We ran r2SCAN+rVV10 on I_{S} (site 3 of 3) in MgCd3S3Se (space group Pm) (1-in-12 replacement) and found that its ΔE_sub is 1.70 eV.
When Pt_{Au} (site 2 of 2) in Au (space group C2/m) (1-in-27 replacement) is calculated with BEEF-vdW (remark: doubtful: it includes the strain energy of another functional's geometry), the ΔE_sub is 0.11 eV.
We ran HSEsol on a (10-10)-oriented film of TaPd3 (approximately 14 Å in thickness, {10-10}-oriented in the parent hexagonal frame, gold in place of the outermost palladium) and found that its vacuum work function is 4.85 eV.
When TiMo3 (space group Cmmm) is calculated with GGA-PBEsol, the near-Fermi-level density of states (DOS, window half-width ≈ 0.2 eV) is 0.883 states/eV per atom and the average Fermi velocity is 4.433 10⁵ m/s.
When a (11-20) slab of Zn4S3Te (space group R3m) (film 9.8 angstroms in thickness) is calculated with MACE-MPA-0 (machine-learned potential), the surface energy is 0.25 J/m².
When Ge_{Mg} in rocksaline MgMoN2 (1-in-8 replacement) is calculated with HISS, the calculated largest eigenvalue gap in the neighborhood of the Fermi level is 0.449 eV and the calculated electronic gap between occupied and empty levels is 0.449 eV.
When Mo_{Hg} in cinnabar-type HgSe (1-in-12 replacement) is calculated with DFT-LDA (remark: doubtful: it includes the strain energy of another functional's geometry), the ΔE_sub is 1.55 eV.
We ran vdW-DF-cx on a (100) slab of Ca3Ag2 (space group P4/mbm) (film 12.0 angstroms in thickness) and found that its near-Fermi-level density of states (DOS, window half-width ≈ 0.2 eV) is 0.670 states/eV per atom.
When UV2O6 (space group P-31m) is calculated with HSE06 hybrid DFT (remark: doubtful), the near-Fermi-level density of states (DOS, window half-width ≈ 0.2 eV) is 0.395 states/eV per atom and the near-EF spin polarization is 100 %.
When a (110) slab of PtAuAg2 (space group Pmm2) (film 4.6 angstroms in thickness) is calculated with r2SCAN meta-GGA, the surface energy is 1.12 J/m².
We ran HLE16 on N_{O} (site 2 of 2) in a sheet of MoO2Cl2 (N doping level: 12.5%) and found that its electron affinity χ is 9.16 eV.
We ran AM05 on BaRu2Ge2 (space group Fddd) (remark: doubtful: it includes the strain energy of another functional's geometry) and found that its E_f is -0.40 eV atom⁻¹.